Simulation summary

RbNa2Sc3Te6 (space group Cm, #8) by r²SCAN (remark: doubtful) -> average electron effective mass 0.77 m_0
Pd7In (space group I4/mmm, #139) by HSE06 (remark: without LO-TO splitting) -> highest optical phonon frequency at Γ 206 1/cm
In5GaAsP3Sb2 (space group P1) by MACE-MPA-0+D3(BJ) (machine-learned potential) -> polycrystalline P-wave velocity 4.129 km s⁻¹, transverse elastic wave velocity in the polycrystal 2.055 km s⁻¹, elastic-constant Debye temperature TD 225.9 K
NaHS (space group P21/m) by PET-OMat-S (machine-learned potential) (remark: without LO-TO splitting) -> highest optical phonon frequency at Γ 2559 1/cm
AgCuIn2Se3S (space group P1, #1) by MACE-MPA-0 (machine-learned potential) -> G_VRH 15.02 GPa, Hill Young's modulus EH 40.82 GPa, frequency of the highest optical mode at Γ in the computed cell 276.0 1/cm, energy of mixing ΔE_mix (reference states: AgCuIn2Se4 and AgCuIn2S4, both in space group I-4) 2.250 meV atom⁻¹, Poisson's ratio (Voigt–Reuss–Hill average) 0.359, polycrystalline P-wave velocity 3.590 km s⁻¹
Cu2Co2PtNi (space group P4/mmm, #123) by r²SCAN -> min. optical phonon freq. at Γ (imag. as negative) 79.17 1/cm
MgCd2Bi2 (space group P-3m1, #164) by r²SCAN -> mass density 7.767 g/cm^3, average distance from each atom to its closest neighbor 3.033 Å, unit-cell parameter a 4.659 Å, unit cell dimension c 7.588 Å, mean distance between the bismuth site and the 7 closest atoms 3.066 Å
Au5Cu (space group P-62m, #189) by PBEsol -> atomic volume 16 Å^3/atom
Cd2SnPbPAs3 (space group P1) by PBEsol -> G_VRH 22.66 GPa, Hill Young's modulus EH 59.58 GPa, Poisson's ratio (Voigt–Reuss–Hill average) 0.315, polycrystalline P-wave velocity 3.739 km s⁻¹, transverse elastic wave velocity in the polycrystal 1.944 km s⁻¹, elastic-constant Debye temperature TD 213.5 K
ordered In0.5Ga0.5As0.25Sb0.75 (space group Pmm2, #25) by PET-OMat-S (machine-learned potential) -> bulk modulus 42 GPa
CdBiSbF8 (space group Cm, #8) by r2SCAN+D3(BJ) -> ΔEf -2.5 eV per atom
Ni3Zn2Al (space group Cmmm, #65) by HSE06 -> DOS near EF (about ±0.2 eV) 0.254 states/eV per atom
Ge7C (space group Amm2, #38), -1.6% biaxial strain in the (001) plane by PBEsol (remark: without LO-TO splitting) -> highest optical phonon frequency at Γ 536 1/cm
ZnGe2 (space group Fm-3m, #225) by r2SCAN+rVV10 -> calculated bandgap energy 0.0 eV
Ba2Ag2SeTeCl2 (space group P4mm, #99) by PET-MAD-S 1.6+D3(BJ) (machine-learned potential) -> min. optical phonon freq. at Γ (imag. as negative) 33.40 1/cm
Sn2Pb3Se6 (space group C2, #5), on the lattice of Sn2Ge3Se6 by PBEsol -> DOS near EF (about ±0.4 eV) 0.351 states/eV per atom
W2Mo2Te7Se (space group Pm) by rVV10 (remark: doubtful: two programs disagree under rVV10) -> hole conductivity effective mass (directional harmonic mean) 1.528 m_0
LiZrRuBi (space group F-43m, #216) by r²SCAN -> atomic volume 17 Å^3/atom
Cs2K2OCl2 (space group I4/mmm, #139) by vdW-DF-C09 -> ΔEf -2.0 eV per atom
half-Heusler TaIrGe by LDA -> hole conductivity effective mass (directional harmonic mean) 0.605 m_0
Fe2Al3Ga (space group C2), +1% biaxial strain in the (001) plane by HSE06 -> calculated direct gap Eg,dir 1.089 eV, strain-induced change in total energy 2.500 meV atom⁻¹, ⟨σ∥⟩ (tension positive) 3.151 GPa
La2PtGe (space group Amm2) by HSE06 -> transverse elastic wave velocity in the polycrystal 1.838 km s⁻¹, elastic-constant Debye temperature TD 205.8 K
LaGaSe2 (space group P21, #4), at 4 GPa by r²SCAN -> atomic volume 24 Å^3/atom
KLaTl2I6 (space group R3, #146) by MS1 -> ΔEf -1.3 eV per atom